| compound | space group | system | method | remark | result |
|---|---|---|---|---|---|
| gas-phase oxygen transfer Ru(dmbd)(CO)2 + N2O → RuO(dmbd)(CO)2 + N2 | - | dmbd: 2,3-dimethylbutadiene | ωB97X-D3(BJ) | - | length of the new ruthenium–oxygen bond in the first reaction product 1.72 Å; Mayer bond order (MBO) of the newly formed Ru–O bond in the first product 1.65; q_Hirshfeld(Ru) in product 1 0.44 e |
| one Sb atom on free-standing monolayer 1H-WS2 with two neighbouring S vacancies in the upper face | - | - | rev-vdW-DF2 on r2SCAN+rVV10 geometries | not checked against measurements | E_a for penetration of the sheet from above, from the landing site 6.92 eV; energy barrier for penetration through the sheet from below, measured from the landing site 4.23 eV |
| methylated silica glass (SiCOH) with three Si atoms per methyl group (simulation cell Si₃₀C₁₀O₅₅H₃₀) | - | one Xe atom, static, min.-energy site, 1 cell, d(center–nearest atom) = 3.11 Å in pristine glass, min. contact d(Xe···H) = 3.24 Å | r2SCAN+rVV10 | the glass is a bond-switching model | Bader charge on Xe 0.03 e; max. glass-atom displacement 0.15 Å; E_strain (glass) 0.00 eV |
| gas-phase reaction SiMe(NMe2)3 → SiHMe(NMe2)2 + MeN=CH2 | - | - | transition-state theory on CCSD(T)//PBE0-D3(BJ) | not checked against measurements | base-10 logarithm of the high-pressure limiting rate constant (in s⁻¹) at 200 °C -24.5; base-10 logarithm of the high-pressure limiting rate constant (in s⁻¹) at 300 °C -17.9; base-10 logarithm of the high-pressure limiting rate constant (in s⁻¹) at 400 °C -13.3 |
| orthorhombic ScSi(001) surface | Cmcm, orthorhombic | axes: 4.0 × 9.9 × 3.7 Å | optB88-vdW//rev-vdW-DF2 | not checked against measurements | E_vac − E_F 3.90 eV |
| an N dangling bond (backed by two Si) near the interface of Si3N4 on the polar faces of GaN | - | 3.3 Å into the amorphous Si3N4 from interface 1, the Ga face, (0001), of GaN against Si3N4, total charge +1, reaction: N-H + H on an anion → bare N + H2 | r2SCAN | one path at one site in one model; not checked against measurements | initial-state energy relative to an isolated neutral dangling bond, gas-phase H₂ and a hole at the valence-band maximum of GaN -3.70 eV |
| free pair of neutral hydrogen and bismuth atoms | - | lowest electronic state found, head-on collision, vs. center-of-mass energy | scalar-relativistic LDA | not checked against measurements; lacks spin-orbit coupling, which matters here | minimum approach distance at an energy of 1 eV 1.254 Å; minimum approach distance at an energy of 3 eV 1.177 Å; minimum approach distance at an energy of 10 eV 1.016 Å; minimum approach distance at an energy of 30 eV 0.811 Å; minimum approach distance at an energy of 100 eV 0.573 Å |
| tetragonal NaSn₅ | P4̄2₁m, tetragonal | r2SCAN lattice parameters and atomic positions | r2SCAN + Boltzmann transport with a constant mean free path | this method missed its lab check; so anisotropic that a polycrystal's value can lie far from the mean | apparent carrier concentration from the magnitude of the mean Hall coefficient at 295 K 0.303 ×10²² cm⁻³; Hall mobility μ_H at 295 K per nanometer of mean free path 6.69 cm²/(V s) |
| a-Ga₂O₃ | - | Ga atom (bonded to 5 O; 3.91 Å from the defect) at an O vacancy (charge 0; the missing O was bonded to 2 Ga; nearest metals Ga at 1.3 Å, Ga at 1.6 Å, Ga at 3.0 Å, Ga at 3.5 Å and Ga at 3.7 Å) | LAK on r2SCAN geometries | such values missed their lab check; a learned potential made the glass; includes a lasting rearrangement of the glass | gallium-71 quadrupolar coupling C_Q 14.6 MHz |
| gaseous SnF2Br2 | - | name: dibromodifluorotin | ωB97M-V without VV10//ωB97X-D3(BJ) | not checked against measurements | rotationally averaged electronic polarisability in the static limit 11.6 Å^3 |
| amorphous In-Ga-Zn-O (In:Ga:Zn = 1:1:2) | - | Zn atom (bonded to 4 O; 3.39 Å from the defect) at an O vacancy holding one H (charge +1; as H on metal; the missing O was bonded to 1 In, 1 Ga and 2 Zn; nearest metals Zn at 1.6 Å, In at 2.0 Å, Ga at 2.5 Å, Zn at 3.1 Å and Zn at 3.3 Å) | r2SCAN | not checked against measurements; a learned potential made the glass; includes a lasting rearrangement of the glass; without the cell's charged background, about 0.2 eV higher per unit of positive charge; with the core hole its sign may differ | Zn 1s binding energy shift without final-state effects, relative to the Zn average in the defect-free film 0.38 eV; initial-state Zn 1s core-level binding energy shift relative to the same atom in the defect-free structure 0.22 eV |
| amorphous In-Ga-Zn oxide (In:Ga:Zn = 5:1:6) | - | In atom (with a share of the trapped electrons; neighbours O at 2.04, 2.10 and 2.25 Å; nearest metal Zn at 2.83 Å; 1.65 Å from the defect) at an O vacancy (charge 0; the missing O was bonded to 2 In and 2 Zn; nearest metals In at 1.6 Å, Zn at 1.8 Å, Zn at 2.1 Å, In at 2.3 Å and Ga at 3.7 Å) | r2SCAN | such values missed their lab check, which had only other elements; a learned potential made the glass | indium-115 quadrupolar coupling C_Q 310 MHz; electric field gradient asymmetry parameter 0.77 |